- alpha-Al2O3 in R-3c, C on Al's site next to a vacancy of O, net spin 0 μB at charge +1 and 1 μB at charge 0, in a metastable form at charge 0: DFT (r2SCAN) (remark: one charge is never the lowest (negative U); this method missed its lab check) transition level above valence band (+1/0) 3.82 eV, transition level below conduction band (+1/0) 3.33 eV
- In3AlAs4 in P-43m, Nb on Al's site, an ordered alloy: hybrid DFT (HSE06) (remark: spin-orbit coupling matters here, and is left out; less sure for a partly filled d or f shell) transition level above valence band (+1/0) 0.50 eV, transition level below conduction band (+1/0) 0.53 eV
- 4H-SiC in P63mc, vacancy of Si next to interstitial F, on the hexagonal site of Si, net spin 1 μB at charge 0 and 2 μB at charge -1: DFT (r2SCAN) (remark: the spin is unsure; may be a broken-symmetry spin state; this method missed its lab check) transition level above valence band (0/-1) 1.44 eV, transition level below conduction band (0/-1) 1.16 eV
- O on Te's site beside O on Te's site across the layer in free-standing monolayer 2H-MoTe2: dielectric-dependent range-separated hybrid r2SCAN (remark: such values missed their lab check) transition level above valence band (0/-1) 1.65 eV, transition level below conduction band (0/-1) 0.26 eV, transition level relative to the vacuum level (0/-1) -3.75 eV